Calculated properties

[HSE06@PBE] NaBiS2 in Fdd2, (010) surface, 8.7 Å film: IP = 5.03 eV
[DFT (LDA)] diamond cubic Si in Fd-3m, (111) surface, 6.3 Å film, hydrogen-capped: IP = 5.01 eV
[DFT-HSE06] rhombohedral MgZrN₂ in R3̄m, (112̄0) slab, 9.7 Å thick layer: IP = 4.53 eV
[DFT-PBE] rhombohedral Sn₂CGe in R3m, (112̄0) slab, 7.8 Å thick layer: IP = 4.22 eV
[HSE06@PBE] orthorhombic NaLiAl₂Se₄ in C222₁, (010) slab, 9.6 Å thick layer: IP = 5.02 eV
[DFT-PBE] hexagonal Al₂CO in P6̄m2, (112̄0) slab, 5.1 Å thick layer: IP = 4.81 eV
[revTPSS] SnGeCr₂Te₆, two-dimensional structure (remark: doubtful): IP = 4.93 eV
[DFT (LDA)] tetragonal TiBrCl in P4/nmm, (100) slab, 6.9 Å thick layer: IP = 3.98 eV
[WC] HfTiO4 in C2/m, (100) surface, 10.1 Å film: IP = 5.74 eV
[DFT-r2SCAN] 1T-PtSe2 in P-3m1, sheet, 1 layer: IP = 5.95 eV
[DFT-PBEsol] SiO₂, (0001) slab, around 7 angstroms thick, outermost oxygen swapped out for sulfur: IP = 7.14 eV
[DFT-PBEsol] SnC in P63mc, (10-10) surface, 6.2 Å film, hydrogen-capped: IP = 4.61 eV